SCAN+rVV10 predicts that MgWSe4 in C2/c has a formation energy of -0.48 eV/atom.

PET-OMat-S (machine-learned potential) predicts that Hf2TaWC4 in I4/mmm has a formation energy of -0.63 eV/atom.

LAK predicts that tetragonal ordered In₀.₈Al₀.₂As in I4̄m2, No. 119 (remark: doubtful: it includes the strain energy of another functional's geometry) has a formation energy of -0.45 eV/atom.

r²SCAN+D3(BJ) gives monoclinic Cu₂SbNS₈ in C2, No. 5 a formation energy of 0.18 eV/atom.

RPA@PBEsol gives orthorhombic FePtIrTi in Pmmm, No. 47 (remark: doubtful: it includes the strain energy of another functional's geometry) a formation energy of -0.66 eV/atom.

rev-vdW-DF2 predicts that tetragonal MoO₃ in P4/ncc, No. 130 has a formation energy of -2.09 eV/atom. When MoO3 (molybdite, Pnma) is measured, the formation enthalpy is -745.2 kJ/mol, or -1.931 eV/atom (298 K).

RPA@r²SCAN predicts that tetragonal InAgNi₂ in P4/mmm, No. 123 has a formation energy of 0.01 eV/atom.

GGA-PBEsol gives orthorhombic Rb₂SbF₅ in Cmcm, No. 63 a formation energy of -2.63 eV/atom.

MS1 predicts that In6P2As3Sb in P3m1 has a formation energy of -0.19 eV/atom.

optB88-vdW predicts that tetragonal Mg₄Au in I4/mmm, No. 139 has a formation energy of -0.27 eV/atom.

DFT-LDA predicts that tetragonal Ga₇As₅Sb₂ in I4̄m2, No. 119 (remark: doubtful: it includes the strain energy of another functional's geometry) has a formation energy of -0.25 eV/atom.

rVV10 gives tetragonal AlPd₂ScSr in I4̄m2, No. 119 a formation energy of -0.71 eV/atom.

GGA-PBEsol predicts that tetragonal ZnRhHf₂ in P4/mmm, No. 123 has a formation energy of -0.52 eV/atom.

HSE predicts that monoclinic Bi₃Ni₂In₄Ag₂Sb in C2, No. 5 has a formation energy of 0.05 eV/atom.

rVV10 predicts that rhombohedral Ge₂GaSbSe₅ in R3m, No. 160 has a formation energy of -0.28 eV/atom.

rVV10 predicts that tetragonal Cu₂BeGeTe₄ in I4̄2m, No. 121 (remark: doubtful: it includes the strain energy of another functional's geometry) has a formation energy of -0.09 eV/atom.

SevenNet-l3i5 (machine-learned potential) predicts that D022 Ni₃Ta in I4/mmm, No. 139 has a formation energy of -0.38 eV/atom.

r²SCAN+D3(BJ) predicts that monoclinic ordered FeTaTe₂.₅Se₀.₅ in Pm, No. 6 has a formation energy of -0.35 eV/atom.

SevenNet-0 (machine-learned potential) gives orthorhombic Pd₂WNb in Pmmm, No. 47 a formation energy of -0.17 eV/atom.

r²SCAN+SOC predicts that orthorhombic K₃FrCl₄ in Cmmm, No. 65 has a formation energy of -2.19 eV/atom.

DFT-LDA predicts that ZrV2S3Se3 in P3m1 (remark: doubtful: it includes the strain energy of another functional's geometry) has a formation energy of -1.02 eV/atom.

GGA-PBEsol predicts that CuHg2AlTe4 in I-42m has a formation energy of -0.21 eV/atom.

WC predicts that rhombohedral NiHfSi₄ in R3̄m, No. 166 (remark: doubtful: it includes the strain energy of another functional's geometry) has a formation energy of -0.40 eV/atom.

GGA-PBEsol gives tetragonal SnLaMg in I4/mmm, No. 139 a formation energy of -0.64 eV/atom.

GGA-PBEsol predicts that monoclinic ordered In₀.₂Ga₀.₄Al₀.₄Sb in Cm, No. 8 has a formation energy of -0.10 eV/atom.

MS0 gives orthorhombic GaMg in Cmcm, No. 63 a formation energy of -0.16 eV/atom. Experimentally, GaMg (I41/a) has a formation enthalpy of -26 kJ/mol (referred to solid Mg and solid Ga).

DFT-LDA predicts that D019 MoRh3 in P63/mmc has a formation energy of -0.29 eV/atom.

TPSS predicts that Al2Ga2SbAs3 in Pmm2 (remark: doubtful: it includes the strain energy of another functional's geometry) has a formation energy of -0.32 eV/atom.

GGA-PBEsol predicts that trigonal GaSc₄YN₆ in P3̄m1, No. 164 has a formation energy of -1.69 eV/atom.

r²SCAN-L predicts that tetragonal Pt₄Nb₃ in I4/mmm, No. 139 has a formation energy of -0.60 eV/atom.

revTPSS gives tetragonal CuV₂Si in P4/mmm, No. 123 a formation energy of -0.32 eV/atom.

HSE predicts that orthorhombic SbPO₄ in Cmcm, No. 63 (remark: doubtful: it includes the strain energy of another functional's geometry) has a formation energy of -1.95 eV/atom.